Simulation summary

LiBiF4 [I41/a], (101) surface, 14.3 Å film by DFT-r2SCAN -> surface formation energy 0.58 J m⁻²
orthorhombic MgS$_{2}$SeZn$_{2}$ (100) [Imm2], 7.8-Å-thick slab by DFT-PBEsol -> surface formation energy 0.47 J m⁻²
monoclinic ordered Hg$_{0.5}$Zn$_{0.5}$S$_{0.5}$Se$_{0.5}$ (010) [Pm], 6.0-Å-thick slab by DFT (LDA) (remark: doubtful: it includes the strain energy of another functional's geometry) -> surface formation energy 0.45 J m⁻²
cubic AlNiPdTi (110) [F$\bar{4}$3m], 8.5-Å-thick slab by EAM (force field) -> surface formation energy 1.29 J m⁻²